According to r2SCAN, Cu<sub>6</sub>La<sub>4</sub>CaS<sub>10</sub> (space group #2) has an electronic permittivity of 8.04, an ionic permittivity of 9.68, a refractive index of 2.84, a birefringence of 0.119, a reflectance below the gap of 0.229 and an electronic polarisability of 69.9 Å³ per formula unit.
According to HSE06, Al2GeSe (space group I-42d) has an electronic permittivity of 9.04, a refractive index of 3.01, a birefringence of 0.049, a reflectance below the gap of 0.251 and an electronic polarisability of 16.5 Å³ per formula unit.
According to r2SCAN, K2PbO3 (space group P63/mcm) has an electronic permittivity of 4.04, an ionic permittivity of 6.92, a refractive index of 2.01, a birefringence of 0.234, a reflectance below the gap of 0.112 and an electronic polarisability of 11.7 Å³ per formula unit.
At the r2SCAN and r2SCAN+rVV10 level, ZnRb<sub>2</sub>Br<sub>4</sub> (space group #14) shows an electronic permittivity of 2.83, an ionic permittivity of 3.39, a refractive index of 1.68, a birefringence of 0.015, a reflectance below the gap of 0.065 and an electronic polarisability of 21.5 Å³ per formula unit.
According to r2SCAN, CuPS3 (space group P42/mnm) has an electronic permittivity of 6.50, an ionic permittivity of 1.92, a refractive index of 2.55, a birefringence of 0.430, a reflectance below the gap of 0.191 and an electronic polarisability of 16.3 Å³ per formula unit.
At the HSE06 level, Ba3SrSb2O9 (space group P-1) shows an electronic permittivity of 3.42, a refractive index of 1.85, a birefringence of 0.022, a reflectance below the gap of 0.089 and an electronic polarisability of 26.2 Å³ per formula unit.
At the r2SCAN level, GaInN<sub>2</sub> (space group #122) shows an electronic permittivity of 6.98, an ionic permittivity of 5.08, a refractive index of 2.64, a birefringence of 0.014, a reflectance below the gap of 0.203 and an electronic polarisability of 8.47 Å³ per formula unit.
At the HSE06 level, VMnMg<sub>14</sub>O<sub>16</sub> (space group #123) shows an electronic permittivity of 3.19, a refractive index of 1.79, a birefringence of 0.017, a reflectance below the gap of 0.080 and an electronic polarisability of 30.6 Å³ per formula unit.
When Fe3O4 (inverse spinel, Fd-3m) is measured, the refractive index is 2.42. At the r2SCAN+U and HSE06 level, Fe3O4 (space group Cmcm) shows an electronic permittivity of 7.10, an ionic permittivity of 36.3, a refractive index of 2.66, a birefringence of 0.379, a reflectance below the gap of 0.206 and an electronic polarisability of 11.1 Å³ per formula unit.
According to r2SCAN, PdBa<sub>2</sub>O<sub>3</sub> (space group #71) has an electronic permittivity of 5.36, a refractive index of 2.31, a birefringence of 0.308, a reflectance below the gap of 0.157, an electronic polarisability of 14.9 Å³ per formula unit and a highest polar longitudinal frequency of 616 cm-1.
According to r2SCAN, Cu2P7 (space group C2/m) has an electronic permittivity of 12.8, an ionic permittivity of 0.32, a refractive index of 3.58, a birefringence of 0.045, a reflectance below the gap of 0.317 and an electronic polarisability of 30.4 Å³ per formula unit.
At the r2SCAN level, monoclinic BiBa<sub>2</sub>SbO<sub>6</sub> shows an electronic permittivity of 4.90, an ionic permittivity of 25.1, a refractive index of 2.21, a birefringence of 0.028, a reflectance below the gap of 0.143 and an electronic polarisability of 21.2 Å³ per formula unit.
At the HSE06 level, NbAu<sub>3</sub>Te<sub>4</sub> (space group #215) shows an electronic permittivity of 9.08, a refractive index of 3.01, a birefringence of 0.000, a reflectance below the gap of 0.252 and an electronic polarisability of 41.7 Å³ per formula unit.
According to r2SCAN, ZnCaSi<sub>2</sub>N<sub>4</sub> (space group #82) has an electronic permittivity of 4.95, an ionic permittivity of 7.04, a refractive index of 2.23, a birefringence of 0.051, a reflectance below the gap of 0.144 and an electronic polarisability of 12.2 Å³ per formula unit.
At the r2SCAN level, BaC<sub>4</sub>O<sub>4</sub> (space group #140) shows an electronic permittivity of 3.12, an ionic permittivity of 4.20, a refractive index of 1.77, a birefringence of 0.193, a reflectance below the gap of 0.077 and an electronic polarisability of 12.5 Å³ per formula unit.
According to HSE06, TlAgI2 (space group I4/mcm) has an electronic permittivity of 5.92, a refractive index of 2.43, a birefringence of 0.055, a reflectance below the gap of 0.174 and an electronic polarisability of 19.5 Å³ per formula unit.
According to HSE06, CrGaAsO<sub>6</sub> (space group #102) has an electronic permittivity of 5.46, a refractive index of 2.34, a birefringence of 0.066, a reflectance below the gap of 0.161 and an electronic polarisability of 12.1 Å³ per formula unit.
According to HSE06, Y<sub>13</sub>La<sub>3</sub>O<sub>24</sub> (space group #5) has an electronic permittivity of 3.60, a refractive index of 1.90, a birefringence of 0.003, a reflectance below the gap of 0.096 and an electronic polarisability of 68.9 Å³ per formula unit.
At the r2SCAN+U and HSE06 level, Cr<sub>2</sub>NiCuO<sub>8</sub> (space group #12) (remark: has imaginary modes) shows an electronic permittivity of 4.63, a refractive index of 2.15, a birefringence of 0.188, a reflectance below the gap of 0.133, an electronic polarisability of 18.3 Å³ per formula unit and a highest polar longitudinal frequency of 1027 cm-1.
According to r2SCAN and HSE06, BiSr<sub>4</sub>O<sub>7</sub> (space group #4) has an electronic permittivity of 3.67, an ionic permittivity of 10.8, a refractive index of 1.92, a birefringence of 0.076, a reflectance below the gap of 0.099 and an electronic polarisability of 21.8 Å³ per formula unit.
At the r2SCAN+U+rVV10 and HSE06 level, Ta<sub>2</sub>NiF<sub>12</sub> (space group #2) shows an electronic permittivity of 2.28, an ionic permittivity of 2.98, a refractive index of 1.51, a birefringence of 0.008, a reflectance below the gap of 0.041 and an electronic polarisability of 13.8 Å³ per formula unit.
According to r2SCAN and r2SCAN+rVV10, Ba4OCl6 (space group P63mc) has an electronic permittivity of 3.00, an ionic permittivity of 4.65, a refractive index of 1.73, a birefringence of 0.005, a reflectance below the gap of 0.072 and an electronic polarisability of 30.8 Å³ per formula unit.
At the r2SCAN level, ZrGaF<sub>5</sub> (space group #14) shows an electronic permittivity of 3.07, an ionic permittivity of 14.0, a refractive index of 1.75, a birefringence of 0.080, a reflectance below the gap of 0.075 and an electronic polarisability of 9.75 Å³ per formula unit.
At the r2SCAN+U and HSE06 level, CrFeZnO<sub>4</sub> spinel (space group #74) shows an electronic permittivity of 4.58, an ionic permittivity of 7.55, a refractive index of 2.14, a birefringence of 0.007, a reflectance below the gap of 0.132 and an electronic polarisability of 9.58 Å³ per formula unit.
At the r2SCAN and r2SCAN+rVV10 level, K<sub>2</sub>C<sub>4</sub>O<sub>2</sub>S<sub>2</sub>·2H<sub>2</sub>O (space group #14) shows an electronic permittivity of 3.46, an ionic permittivity of 2.39, a refractive index of 1.86, a birefringence of 0.576, a reflectance below the gap of 0.091 and an electronic polarisability of 24.1 Å³ per formula unit.
In the lab, WSb2O6 (tungstibite, P21212) shows a refractive index of 2.58 (single crystal, at 589 nm, greatest principal value). According to HSE06, WSb<sub>2</sub>O<sub>6</sub> (space group #2) has an electronic permittivity of 5.06, a refractive index of 2.25, a birefringence of 0.205, a reflectance below the gap of 0.148 and an electronic polarisability of 17.6 Å³ per formula unit.
According to HSE06, VCu<sub>2</sub>AgSe<sub>4</sub> (space group #111) has an electronic permittivity of 6.23, a refractive index of 2.50, a birefringence of 0.124, a reflectance below the gap of 0.183 and an electronic polarisability of 29.1 Å³ per formula unit.
Measurements on MgAl4O7 (spinel, Fd-3m) find a refractive index of 1.724 (at 589 nm, synthetic, alumina-rich). According to r2SCAN, MgAl4O7 (space group C2/c) has an electronic permittivity of 2.69, a refractive index of 1.64, a birefringence of 0.026, a reflectance below the gap of 0.059, an electronic polarisability of 11.6 Å³ per formula unit and a highest polar longitudinal frequency of 995 cm-1.
When Ba3ZnB5O10(PO4) (Pmn21) is measured, the size of the birefringence is 0.033 (single crystal, at 1064 nm, minimum deviation). According to r2SCAN, Ba3ZnB5O10(PO4) (BZBP) (space group Pmn21) has an electronic permittivity of 2.88, an ionic permittivity of 5.83, a refractive index of 1.70, a birefringence of 0.036, a reflectance below the gap of 0.067 and an electronic polarisability of 27.7 Å³ per formula unit.
According to HSE06, Sr<sub>2</sub>CuSe<sub>2</sub>O<sub>6</sub>Cl<sub>2</sub> (space group #14) has an electronic permittivity of 3.34, a refractive index of 1.83, a birefringence of 0.115, a reflectance below the gap of 0.086 and an electronic polarisability of 22.2 Å³ per formula unit.
According to r2SCAN, HfAgYS<sub>4</sub> (space group #74) has an electronic permittivity of 6.88, an ionic permittivity of 11.4, a refractive index of 2.62, a birefringence of 0.085, a reflectance below the gap of 0.201 and an electronic polarisability of 25.9 Å³ per formula unit.
At the r2SCAN and HSE06 level, InNiLa<sub>3</sub>S<sub>7</sub> (space group #173) shows an electronic permittivity of 6.31, an ionic permittivity of 9.85, a refractive index of 2.51, a birefringence of 0.049, a reflectance below the gap of 0.185 and an electronic polarisability of 43.2 Å³ per formula unit.